Calculated properties

Pr2Sn2O7 in Fd-3m; DFT (r2SCAN); V/N 13.8 Å^3/atom